PBEsol gives Ga6InP4Sb3 (space group Cm) a ΔHf of -0.20 eV/atom.